{"formula": "FePd₄Zn", "sg": "P4/mmm, tetragonal", "xc": "mTASK", "remark": "not the ground state", "mean density of states in a window of roughly ±0.4 eV centred on EF [states/eV per atom]": 0.436, "maximum site-projected spin moment [μ_B]": 3.616}
{"formula": "Fe₆In₂SnPb₃", "sg": "Imm2, orthorhombic", "case": "under 6 GPa", "xc": "optB86b-vdW", "remark": "not the ground state", "mean density of states in a window of roughly ±0.4 eV centred on EF [states/eV per atom]": 0.720, "spin polarization near the Fermi level [%]": -35.70, "maximum site-projected spin moment [μ_B]": 1.976}
{"formula": "Ta₃TiRh₄Cu₁₆", "sg": "P4̄3m, cubic", "xc": "BEEF-vdW", "mean density of states in a window of roughly ±0.4 eV centred on EF [states/eV per atom]": 0.474}
{"formula": "AgCu2GaS4", "sg": "Pmn21", "case": "-3% uniaxial strain along [001]", "xc": "r²SCAN-L", "mean density of states in a window of roughly ±0.4 eV centred on EF [states/eV per atom]": 0.710}
{"formula": "Ni12AlSi3", "sg": "P4/mmm", "xc": "HSE12", "mean density of states in a window of roughly ±0.4 eV centred on EF [states/eV per atom]": 0.476}
{"formula": "Rh6Cu3AlIn2", "sg": "C2/m", "xc": "DFT-r2SCAN", "mean density of states in a window of roughly ±0.4 eV centred on EF [states/eV per atom]": 0.885, "arithmetic mean of the Voigt and Reuss shear moduli [GPa]": 67.61, "VRH Young's modulus [GPa]": 181.7, "VRH Poisson's ratio": 0.343, "polycrystalline P-wave velocity [km/s]": 5.207, "transverse wave speed cT in a polycrystalline solid [km/s]": 2.543}
{"formula": "CaNi₂Pd₂Al₆", "sg": "Amm2, orthorhombic", "case": "fixed CaNi₂Pd₂Ga₆ cell", "xc": "DFT-r2SCAN", "mean density of states in a window of roughly ±0.4 eV centred on EF [states/eV per atom]": 0.368}
{"formula": "VZr3Se5Te3", "sg": "P3m1", "case": "on the lattice of VPt3Se5Te3", "xc": "r²SCAN+rVV10", "mean density of states in a window of roughly ±0.4 eV centred on EF [states/eV per atom]": 0.371, "spin polarization near the Fermi level [%]": 40.12, "maximum site-projected spin moment [μ_B]": 1.744}